crystal & case & functional & average As–host bond length for As in the sixth atomic layer [Å] & mean length of the As atom's bonds to the host (in the ninth atomic layer) [Å] & mean length of the As atom's bonds to the host (in the top atomic layer, without that site's H) [Å] \\
\hline
H-terminated Ge(001)-(2×1) & neutral As atom on Ge's site, A = 1.28 nm² per surface cell & r2SCAN+rVV10 & 2.50 & 2.50 & 2.49 \\